the aqueous cleavage of the Ga-O bond of GaCl2(H2O)-OGa(OH)2(H2O) (a cluster model of Ga2O3) by HF with H3O⁺ (3 further explicit waters, etchant at 1 mol/L, its parts already together, a path on which the metal first binds the new group) was studied in ωB97M-V/SMD//B3LYP-D4 (remark: this method missed its lab check; includes the metal's uptake of water; the metal may hold too few waters; forms with a further bridge, which can be much lower, were left out), where its electronic energy of the pre-reaction complex with respect to the separated reactants equals -147.3 kJ mol⁻¹, its ΔE‡_el (separated reactants → TS1, Ga-F bond formation) equals -127.1 kJ mol⁻¹, its INT electronic energy vs. separated reactants (non-water ligand added to metal, target bond unbroken) equals -138.9 kJ mol⁻¹ and its electronic energy of the post-reactive complex measured from the reactants at infinite separation equals -134.5 kJ mol⁻¹.
hydrolytic cleavage of the scandium–nitrogen bond of the ScN model compound Sc(OH)F(H2O)-NHSc(OH)2(H2O) by H3O⁺ in aqueous acid (3 further explicit waters, etchant at 1 mol/L, hydrolysis) was studied in ωB97M-V/SMD//B3LYP-D4 (remark: this method missed its lab check; includes the metal's uptake of water; the metal may hold too few waters; forms with a further bridge, which can be much lower, were left out), where its electronic energy of the pre-reaction complex with respect to the separated reactants equals -205.7 kJ mol⁻¹, its electronic energy of the transition state relative to the separated reactants (Sc-N breaks and H transfer) equals -148.7 kJ/mol and its electronic energy of the post-reactive complex measured from the reactants at infinite separation equals -253.5 kJ mol⁻¹.